Simulation summary

| compound | system | theory | remark | electric quadrupole coupling constant C_Q of the O-17 nucleus [MHz] | electric-field-gradient (EFG) asymmetry η |
|---|---|---|---|---|---|
| amorphous InGaZnO4 | O atom (bonded to 1 In and 2 Ga; 2.30 Å from the defect) at interstitial H (charge +1; as a hydroxyl; nearest metals Ga at 2.4 Å, Zn at 2.5 Å, Zn at 2.7 Å, Zn at 2.8 Å and Ga at 2.9 Å) | DFT (r2SCAN) | such values missed their lab check; a learned potential made the glass; includes a lasting rearrangement of the glass | 5.09 | 0.10 |